DFT-r2SCAN predicts that a V_O filled by one H in amorphous In-La-O, In:La = 5:1 (H bound to a pair of In atoms at distances of 1.80 and 2.35 Å, q = -1, no O closer to H than the one at 2.63 Å) (remark: a learned potential made the glass; this method's wavenumbers just missed their lab check) has a wavenumber of the stiffest harmonic H mode of 1516 cm-1 and a H Bader charge of -0.46 e.
PBE0-D3(BJ) on r2SCAN+rVV10 geometries gives the reaction Sn-O + H2O → Sn-OH + H-O of one molecule with one Sn-O bond in glassy SnO2 (one bond selected for low ETS, r = 1.93 Å, CN(attacked Sn) = 5 O, CN(leaving O) = 2 Sn, θ(Sn–O–Sn) = 128°) (remark: a learned potential made the glass; the attacked bond doesn't fully break) a calculated gamma-point energy gap of the simulation cell at the TS geometry of 3.11 eV and a calculated Eg (supercell, Γ, product state) of 2.97 eV.
HISS predicts that interstitial O near the a-HfO2/a-In2O3 interface (3.4 Å from interface 2 on the a-HfO2 side, q = 0: 3 Hf + 1 O neighbours, q = -2: 3 Hf neighbours, EF = E_VBM(a-In2O3), O2 molecule as reference) (remark: one site in one model; its depth differs with its charge; not checked against measurements) has a formation energy of the -2 charge state of 6.67 eV.
r2SCAN with half a core hole gives an O atom (neighbours Ga at 1.81 Å (which has 4 O), Ga at 1.97 Å (6 O), In at 2.16 Å (6 O)) in a-InGaZnO (In:Ga:Zn = 2:3:1) (non-defective cell, melt-quench realization 4, spectrum broadened by 1 eV, photon energies calibrated using the experimental ZnO peak) (remark: such values missed their lab check; a learned potential made the glass) an O K-edge onset energy (σ = 0.25 Mb) of 532.15 eV, an O K-edge XAS intensity-weighted average energy (IWAE, 528–548 eV) of 539.04 eV, an O K-edge XANES peak energy (peak 1 of 2) of 535.0 eV and an absorption peak position E_peak at the O K edge (peak 2 of 2) of 538.7 eV.
r2SCAN on r2SCAN+rVV10 geometries predicts that a C atom (in CH3; bonded to 3 H, and to Ge of the surface; one of 2 alike) of the adsorbed product of the step AlMe2* → AlMe* + Me* (earlier: AlMe3 monomer dissociates at its bond to Me) on bare Ge(100) in the p(2×2) buckled-dimer reconstruction (at a coverage of 0.78/nm²) (remark: the product may have lower forms) has a Bader effective charge of carbon in the ground state of -0.41 e, an atoms-in-molecules (AIM) charge on C with the core vacancy present and its charge counted of -1.19 e, a gain in QTAIM electron population of the adsorbate due to the core hole (exaggerates the charge transfer) of 0.42 and a peak-to-peak variation of the initial-state carbon 1s shift among like atoms of 0.12 eV.
DFT-HSE06 gives near-interfacial nitrogen vacancy in the Si3N4/GaN(1-100) system (a-Si3N4 side, 1.3 Å from interface 2, site with 3 Si nearest neighbors) (remark: one site in one model; a metastable level; the defect moves or rebonds away from this site; not converged with the cell's size; this method missed its lab check; includes rebonding) a configuration coordinate displacement ΔQ for the +2/+1 transition of 12.5 amu^½ Å.
DFT-HSE06 gives the V_O-H_i complex in baddeleyite-type hafnia (O site with Hf coordination number 3 and average bond distance 2.08 Å, supercell moment 0 μB for charge +1, 1 μB for charge 0) (remark: one charge is never the lowest (negative U); the host also self-traps holes; such values missed their lab check) a PL band width W(0 K) for hole capture by the 0 state of 0.51 eV.
rev-vdW-DF2 gives B diffusion into the Al/Ru-terminated RuAl(110) surface (1.3 B atoms/nm², from the lowest-energy site within 2.15 Å below the surface to the lowest-energy site at a depth of 2.15–4.3 Å) (remark: not checked against measurements) an overall energy barrier without zero-point correction of 1.48 eV, a zero-point energy (ZPE) contribution to the activation barrier of -0.03 eV and a pre-exp. factor (300 °C) of 8.8e+12 s⁻¹.
r2SCAN on r2SCAN+rVV10 geometries gives a Hf atom (bonded to 4 Cl, and to 2 N of the surface) of intact adsorbed HfCl4 on clean GaN(10-10) (at a coverage of 1.01/nm²) a Bader effective charge of hafnium in the ground state of 2.36 e.
r2SCAN+rVV10 on rescaled PBEsol geometries gives adsorbed atomic Cl on the (111) surface of cobalt (space group Fm-3m, no. 225) (Cl in a mid-terrace hcp site on unreconstructed vicinal (332), coordinated to 3 terrace Co, close-packed B-type steps (triangular microfacet), terrace width 11.3 Å, one Cl per 7.3 Å of step) a local magnetic moment on Cl of 0.1 Bohr magnetons.
r2SCAN + Kubo-Greenwood on PBEsol geometries gives randomly placed interstitial O atoms in Ni2Al3 (space group P-3m1) (12.0 per 100 lattice sites, begun near sites of Ni, with those atoms pushed between the sites instead, atoms at rest, averaged over directions) (remark: not checked against measurements; not fully relaxed) a residual resistivity ρ0 of 162 uOhm cm and a specific residual resistivity of the defects ρ0/c of 14 μΩ cm per % of sites.
DFT-r2SCAN predicts that a vacant O site near the interface of amorphous Al2O3 on bixbyite-phase In2O3(001) (2.5 Å inside c-In2O3 (bixbyite) from interface #2, site with 4 In neighbours) (remark: one site in one model; one charge is only metastable; the same calculation in HSE06 missed its lab check) has a +2/+1 thermodynamic transition level with respect to the VBM of bixbyite In2O3 of 1.89 eV and a +1/0 thermodynamic transition level with respect to the VBM of bixbyite In2O3 of 2.03 eV.
rev-vdW-DF2 gives CH3 adsorbed on Ru(0001) with a precoverage of 5.9 CO nm⁻² (cell cross-section 1.02 nm^2) a shortest C–Ru bond length between adsorbate and surface of 2.29 Å and a length of the C–H bond in the adsorbed state of 1.12 Å.
optB88-vdW//rev-vdW-DF2 predicts that the reaction Ni(CH2CHCH2)2* → Ni(CH2CHCH2)* + CH2CHCH2* on Si-terminated NiSi2(111) precovered with 5.2 CH2CHCH2 per nm² (cell cross-section 1.15 nm^2) (remark: the same calculation in rev-vdW-DF2 missed its lab check on clean surfaces' barriers; the surface itself rearranges; it may split as it lands; the layer has a lower arrangement that the search missed; the layer rearranges into a higher form than its reference, and a lower one may exist; the search may have missed a lower arrangement of the layer) has an activation energy (Ea) relative to the adsorbed reactant state of 0.73 eV.
DFT-r2SCAN gives an O atom (bonded to 1 In, 1 Ga and 2 Zn; 2.92 Å from the defect) at an O vacancy holding two H (charge +2; as one H on metal and a hydroxyl; the missing O was bonded to 1 In, 1 Ga and 1 Zn; nearest metals Ga at 2.1 Å, Zn at 2.2 Å, In at 2.7 Å, Ga at 2.8 Å and Zn at 3.1 Å) in amorphous In-Ga-Zn oxide (In:Ga:Zn = 1:4:1) (remark: not checked against measurements; a learned potential made the glass; without the cell's charged background, about 0.2 eV higher per unit of positive charge; with the core hole its sign may differ) an O 1s XPS binding energy shift (initial-state approximation) referenced to the mean of all O sites in the defect-free film of 0.11 eV and an initial-state O 1s core-level binding energy shift relative to the same atom in the defect-free structure of 0.12 eV.
r2SCAN on HSE06 geometries gives La on Hf's site next to P on Si's site in HfSiO4 (space group I41/amd) (charge -1, spin 1/2, about C1 symmetry, nucleus: O with 1 P at 1.61 Å and 2 Hf at 2.18 to 2.30 Å, 1.61 Å from the atom with the most spin) (remark: this charge is never the stable one; in a test radical the isotropic part was over 25% off the all-electron value) a ¹⁷O isotropic hyperfine coupling constant of -38.7 MHz and an anisotropic ¹⁷O hyperfine coupling constant b (A∥ = a + 2b) of -6.50 MHz.
ωB97X-D3(BJ) gives the gas-phase reaction between Nb(CH3)3Cl2 and atomic O yielding Nb(CH2)(CH3)2Cl2 and OH by abstraction a length of the new oxygen–hydrogen bond in the second reaction product of 0.98 Å, a Mayer bond order of the new O-H bond in the second product of 0.99 and a Hirshfeld charge of the oxygen atom in the second product of -0.17 e.
DFT-PBEsol gives the band of the N-H stretch of weakly hydrogen-bonded NH bonded to two Si (one mode per cell) at the reacting site after the step N-H* + Ru(EtCp)(dmpd) → N-Ru(EtCp)* + Hdmpd (dmpd = 2,4-dimethylpentadienyl) on β-Si3N4(0001) with 6.0 NH2 and 6.0 NH per nm² (1.5 nm² cell) (remark: such values missed their lab check in r2SCAN+rVV10; the product may have lower forms) a ν̃_harm of 3208 cm-1.
DFT-r2SCAN gives O_i in a-In2O3 (at a site where it sits at charge 0 as a peroxide ion, one O bonded to In at 2.17, 2.46 and 2.46 Å, the other O to In at 2.12 and 2.22 Å, EF at the CBM, referenced to ½O2) (remark: a learned potential made the glass; not checked against measurements, and a related check on crystals missed; one site in one model; may include the glass's own relaxation) an energy required to form the defect in charge state -2 of -0.48 eV.
DFT-HSE06 gives the Ni_La defect in hexagonal lanthana (space group P-3m1, no. 164) (overall spin moment 2 μB when the defect charge is -1, 1 μB when it is -2, metastable arrangement when it is -1) (remark: it has rearranged away from the named sites; such values missed their lab check) an emission linewidth at 0 K for electron capture by the -1 charge state of 0.47 eV.
DFT-PBEsol gives the band of the symmetric N-C stretch of CH3 bonded to N (one mode per cell) at the reacting site after the step SiMe3(NMe2) → SiMe3* + NMe2* on bare GaAs(110) (supercell cross-section 1.4 nm²) (remark: the product may have lower forms) a d_avg of the bonds involved in the stretching mode of 1.439 Å.
r2SCAN on r2SCAN+rVV10 geometries predicts that the reaction Ti-O + NH3 → Ti-NH2 + H-O of one molecule with one Ti-O bond in glassy TiSi2O6 (single typical site: bond length 1.93 Å, Ti under attack with 5 O neighbors, departing O with 3 Ti neighbors and angles to the bond of 92° and 128°) (remark: barely checked against measurements; a learned potential made the glass; other bonds change too; probably about 0.2 eV too low, to judge by coupled cluster on molecules; the search is unsure in glasses with a metal; includes the molecule's move from another atom, where it may react more easily) has an Ea (from the molecule's lowest state next to the bond) of 2.18 eV.
r2SCAN molecular dynamics predicts that one impact of a neutral 25 eV Ar atom on non-crystalline Al2O3 with F, in reconstructed form (0° incidence (along the normal), aimed 0.1 Å from the top Al atom, passing an F 1.3 Å above the top at 0.84 Å and an Al at the top at 0.10 Å, slab temperature 0 K, depths from the uppermost host atom, positive into the slab) (remark: one trajectory, not a mean; a learned potential made the glass) has a projectile depth d(t = 63.4 fs) of -1.21 Å, a projectile depth d(t = 91.9 fs) of -1.49 Å, a projectile depth d(t = 120.9 fs) of -1.96 Å, a projectile depth d(t = 146 fs) of -2.41 Å and a projectile depth d(t = 173.7 fs) of -2.91 Å.
DFT-r2SCAN gives a Zn atom (bonded to 4 O; to 3 O without the defect; 2.52 Å from the defect) at interstitial H (charge +1; as a hydroxyl; nearest metals Zn at 2.3 Å, Zn at 2.5 Å, Ga at 2.7 Å, Ga at 3.0 Å and In at 3.0 Å) in InGaZnO4 (amorphous, quench rate = 270 K/ps) (remark: not checked against measurements; a learned potential made the glass; without the cell's charged background, about 0.2 eV higher per unit of positive charge; with the core hole its sign may differ) a Zn 1s XPS binding energy shift (initial-state approximation) referenced to the mean of all Zn sites in the defect-free film of 0.28 eV and an initial-state Zn 1s core-level binding energy shift relative to the same atom in the defect-free structure of 0.08 eV.